[GW (G0W0 from PBEsol)] triclinic In2AlGa3Se6 (P-1), P-1-type order, 40% pairs of dissimilar atoms: calculated band gap = 1.52 eV
[GGA-PBEsol] triclinic Ag2ZnAsSeS3 (P1) (remark: doubtful: the cells may differ in a second way, such as a distortion that only some of them made, so their differences needn't come from the stated change): calculated band gap = 0.00 eV